DFT results

r2SCAN gives LiInW2O8 (space group C2/c) an E$_{form}$ of -2.29 eV atom⁻¹.